{"compound": "γ′-Pt₃Al", "system": "Pd at the Pt position (Pd_Pt), 1 of 24 replaced", "method": "r²SCAN", "substitution energy E_sub [eV]": 0.15}